| crystal | symmetry | case | method | remark | result |
|---|---|---|---|---|---|
| HZO | Cmmm, orthorhombic | Mg(Hf) center, with the pure elements as reservoirs | DFT-HSE06 | a hybrid suits this metal reservoir poorly; not checked against measurements | formation energy with Fermi level in mid gap 4.32 eV; most stable charge with Fermi level in mid gap -2 e; formation energy with Fermi level at valence band top (charge +2) 6.79 eV; formation energy with Fermi level at valence band top (charge +1) 7.25 eV; formation energy with Fermi level at valence band top (charge -2) 9.64 eV |
| wurtzite ZnO | P63mc | La on Zn's site, with the pure elements as reservoirs | rev-vdW-DF2 with HSE06 band edges | not converged with the cell's size; not checked against measurements | formation energy with Fermi level in mid gap -4.05 eV; most stable charge with Fermi level in mid gap 1 e |
| 4H-SiC | P63mc | Zr on C's site, on the 2a site with 4 Si neighbours at a mean 1.89 Å, with the pure elements as reservoirs | rev-vdW-DF2 with HSE06 band edges | not converged with the cell's size; not checked against measurements | formation energy with Fermi level in mid gap 8.42 eV; most stable charge with Fermi level in mid gap 2 e |
| wurtzite indium(III) nitride | - | Ga(In) center, with the pure elements as reservoirs | rev-vdW-DF2 with HSE06 band edges | an unsure finite-size correction; not checked against measurements | formation energy with Fermi level in mid gap -0.99 eV; most stable charge with Fermi level in mid gap 0.00 e |
| bixbyite In2O3 | Ia-3 | Li on In's site, on the 24d site with 6 O neighbours at a mean 2.19 Å, with the pure elements as reservoirs | r2SCAN with HSE06 band edges | not checked against measurements | formation energy with Fermi level in mid gap 3.65 eV; most stable charge with Fermi level in mid gap 0.00 e |
| B-niobium(V) oxide | C2/c, monoclinic | Gd(Nb) center, with the pure elements as reservoirs | DFT-HSE06 | a hybrid suits this metal reservoir poorly; the guest's 4f shell is frozen; not checked against measurements | formation energy with Fermi level in mid gap 1.32 eV; most stable charge with Fermi level in mid gap -2 e; formation energy with Fermi level at valence band top (charge 0) 3.19 eV; formation energy with Fermi level at valence band top (charge -1) 4.34 eV; formation energy with Fermi level at valence band top (charge -2) 5.49 eV |
| cubic SrTiO3 | Pm-3m | interstitial As, with the pure elements as reservoirs | rev-vdW-DF2 with HSE06 band edges | a lower state may be missing; not checked against measurements | formation energy with Fermi level in mid gap 3.17 eV; most stable charge with Fermi level in mid gap 3 e |
| beta-Ga2O3 | C2/m | vanadium (V, which isn't a vacancy) on Ga's site, on the 4i site with 6 O neighbours at a mean 2.00 Å, with the pure elements as reservoirs | r2SCAN with HSE06 band edges | not checked against measurements | formation energy with Fermi level in mid gap -1.98 eV; most stable charge with Fermi level in mid gap 1 e |
| hafnia | Pca2_1, orthorhombic | As(i) center, with the pure elements as reservoirs | rev-vdW-DF2 with HSE06 band edges | a lower state may be missing; not checked against measurements | formation energy with Fermi level in mid gap 7.12 eV; most stable charge with Fermi level in mid gap 1 e |
| w-aluminum nitride | - | K(i) center, with the pure elements as reservoirs | rev-vdW-DF2 with HSE06 band edges | a lower state may be missing; not checked against measurements | formation energy with Fermi level in mid gap 8.89 eV; most stable charge with Fermi level in mid gap 1 e |
| zinc-blende boron phosphide | F-43m, cubic | Fe(B) center, with the pure elements as reservoirs | rev-vdW-DF2 with HSE06 band edges | not checked against measurements | formation energy with Fermi level in mid gap 2.81 eV; most stable charge with Fermi level in mid gap 0.00 e |
| zinc-blende indium(III) antimonide | - | Si(Sb) center, with the pure elements as reservoirs | r2SCAN+rVV10 with HSE06 band edges | an unsure finite-size correction; not checked against measurements | formation energy with Fermi level in mid gap 1.19 eV; most stable charge with Fermi level in mid gap -1 e |
| GeSi3 | P-4m2, tetragonal | Y(Si) center, an ordered alloy, on the 2g site with 2 Si + 2 Ge neighbours at a mean 2.38 Å, with the pure elements as reservoirs | DFT-HSE06 | a hybrid suits this metal reservoir poorly; not checked against measurements | formation energy with Fermi level in mid gap 2.12 eV; most stable charge with Fermi level in mid gap -1 e; formation energy with Fermi level at valence band top (charge +1) 2.06 eV; formation energy with Fermi level at valence band top (charge -1) 2.58 eV |
| B-Ta2O5 | C2/c | Cd on Ta's site, with the pure elements as reservoirs | DFT-HSE06 | a hybrid suits this metal reservoir poorly; not checked against measurements | formation energy with Fermi level in mid gap 9.10 eV; most stable charge with Fermi level in mid gap -3 e; formation energy with Fermi level at valence band top (charge +3) 8.03 eV; formation energy with Fermi level at valence band top (charge +2) 8.90 eV; formation energy with Fermi level at valence band top (charge +1) 9.89 eV; formation energy with Fermi level at valence band top (charge -3) 16.24 eV |
| α-germanium monotelluride | R3m, rhombohedral | Li(i) center, with the pure elements as reservoirs | DFT-HSE06 | a lower state may be missing; not checked against measurements | formation energy with Fermi level in mid gap -0.40 eV; most stable charge with Fermi level in mid gap 1 e; formation energy with Fermi level at valence band top (charge +1) -0.77 eV |
| zirconium dioxide | Pca2_1, orthorhombic | Ga(Zr) center, with the pure elements as reservoirs | rev-vdW-DF2 with HSE06 band edges | not checked against measurements | formation energy with Fermi level in mid gap 5.85 eV; most stable charge with Fermi level in mid gap -1 e |